| Crystal | System | Functional | Total intrinsic atomic orbital charge on the outer waters [e] |
|---|---|---|---|
| [SbCl(OH)₅]⁻(aq) | S = 0 state in an octahedral environment | ωB97M-V/SMD//B3LYP-D4 with 12 explicit outer waters | -0.28 |
| [In(C₄H₄NO₂)(H₂O)₅]²⁺(aq) | octahedral, singlet, ligand bound by 1 amide N; ligand, in any protonation state: succinimidate | ωB97M-V/SMD//B3LYP-D4 with 12 explicit outer waters | 0.64 |
| [CeCl(OH)(H₂O)₆]+ (solvent: water) | dodecahedral, doublet | ωB97M-V/SMD//B3LYP-D4 with 12 explicit outer waters | 0.18 |
| [Co(C₃H₆NO₃)(H₂O)₄]+ (solvent: water) | octahedral, quartet, ligand bound by 1 amine N and 1 carboxyl O, protonated at alcohol O; ligand, in any protonation state: L-serinate | ωB97M-V/SMD//B3LYP-D4 with 12 explicit outer waters | 0.24 |
| aqueous [Hf(NH3)(OH)2(H2O)5]²⁺ | dodecahedral, singlet | ωB97M-V/SMD//B3LYP-D4 with 12 explicit outer waters | 0.50 |
| [Al(C₃H₂O₄)₂(H₂O)₂]⁻(aq) | octahedral, singlet, ligand bound by 4 carboxyl O; ligand, in any protonation state: malonate | ωB97M-V/SMD//B3LYP-D4 with 12 explicit outer waters | -0.14 |
| [Pd(SO₄)(H₂O)₃] dissolved in water | square planar, singlet, ligand bound by 1 sulfuryl O; ligand, in any protonation state: sulfate | ωB97M-V/SMD//B3LYP-D4 with 12 explicit outer waters | 0.21 |
| aqueous [Al(C3H3O4)(H2O)4]²⁺ | octahedral, singlet, ligand bound by 2 carboxyl O, protonated at carboxyl O; ligand, in any protonation state: malonate | ωB97M-V/SMD//B3LYP-D4 with 12 explicit outer waters | 0.77 |
| [SnF(OH)₃(H₂O)₂] dissolved in water | S = 0 state in an octahedral environment | ωB97M-V/SMD//B3LYP-D4 with 12 explicit outer waters | 0.10 |
| [LaF₄(OH)(H₂O)]2- in aqueous media | S = 0 state in an octahedral environment | ωB97M-V/SMD//B3LYP-D4 with 12 explicit outer waters | -0.55 |
| aqueous [TaO(C3H7NO2)(OH)3(H2O)] | octahedral, singlet, ligand bound by 1 carboxyl O, protonated at amine N; ligand, in any protonation state: L-alaninate | ωB97M-V/SMD//B3LYP-D4 with 12 explicit outer waters | -0.01 |
| [Al(H₂NSO₃)(H₂O)₅]²⁺(aq) | octahedral, singlet, ligand bound by 1 sulfuryl O; ligand, in any protonation state: sulfamate | ωB97M-V/SMD//B3LYP-D4 with 12 explicit outer waters | 0.77 |
| [CdCl(H₂O)₅]+ (solvent: water) | S = 0 state in an octahedral environment | ωB97M-V/SMD//B3LYP-D4 with 12 explicit outer waters | 0.39 |
| [WO₂(C₆H₆O₇)(OH)]⁻(aq) | octahedral, singlet, ligand bound by 1 alcohol O and 2 carboxyl O, protonated at carboxyl O ×2; ligand, in any protonation state: citrate | ωB97M-V/SMD//B3LYP-D4 with 12 explicit outer waters | -0.10 |
| [SiO₂(C₆H₅O)(OH)]2- in aqueous media | tetrahedral, singlet, ligand bound by 1 phenolic O; ligand, in any protonation state: phenolate | ωB97M-V/SMD//B3LYP-D4 with 12 explicit outer waters | -0.64 |
| [MoO₂(H₂PO₄)₂(H₂O)₂] dissolved in water | octahedral, singlet, ligand bound by 2 phosphoryl O, protonated at phosphoryl O ×4; ligand, in any protonation state: phosphate | ωB97M-V/SMD//B3LYP-D4 with 12 explicit outer waters | 0.38 |